Calculations on Mg4RbSb3 in P4/mmm, no. 123 with r2SCAN+D4 yield a hole mass (harmonic mean over directions) of 0.558 m_e.
Calculations on AsAu2Ca2P in P3m1, no. 156 (at 4 GPa) with MS1 (remark: doubtful) yield a volume of 21 Å³ per atom.
Calculations on CsAgSe in P4/nmm with GGA-PBEsol (remark: without LO-TO splitting) yield a top optical phonon of 136 cm⁻¹.
Calculations on Au4KNb2S8Tl in Pm, no. 6 with GGA-PBEsol (remark: without LO-TO splitting) yield a top optical phonon of 425 cm⁻¹.
With GGA-PBEsol, we obtain for Mg2ZrTi in P4mm a bulk modulus of 61 GPa.
Calculations on B2PSb in R3m, no. 160 (uniaxial strain ∥ [11-20]: +1%) with SevenNet-l3i5+D3(BJ) (machine-learned potential) yield a lowest optical phonon at the zone centre (negative if imaginary) of 77.80 cm⁻¹.
With PET-OMat-S (machine-learned potential), we obtain for AlAs3In3Sb in Cm, no. 8 a shear modulus (Hill average) of 25.55 GPa, a Young's modulus (Hill average) of 65.14 GPa, a Poisson's ratio (Hill average) of 0.275, a Vickers hardness (empirical estimate) of 3.859 GPa, a longitudinal speed of sound in a polycrystal of 4.039 km/s and a transverse speed of sound in a polycrystal of 2.252 km/s.
With GGA-PBEsol, we obtain for SnP3 in Pmm2 a lowest optical phonon at the zone centre (negative if imaginary) of -216.6 cm⁻¹.